DFT results

SnCdAg2Se3S [No. 8]
functional: G0W0 with spin-orbit coupling
computed band gap: 0.70 eV

rhodium monoboride [No. 187]
functional: DFT (r2SCAN)
shear modulus: 65.9 GPa
Young's modulus: 184 GPa